* [WO2(C9H6NO)(OH)(H2O)] in water, distorted octahedral, singlet, ligand bound by 1 phenolic O and 1 ring N; ligand, in any protonation state: 8-hydroxyquinolinate: ωB97M-V/SMD//B3LYP-D4 with no outer waters Wiberg bond order from W to the ligand's phenolic O 0.61, Wiberg bond order between tungsten and the coordinated ring nitrogen 0.29, lowest Wiberg bond index (WBI) among the tungsten–oxo bonds 1.61, largest W=O Wiberg bond index 1.68, Wiberg bond index (WBI) between W and the hydroxo ligand 0.80, W–O(water) Wiberg bond order 0.19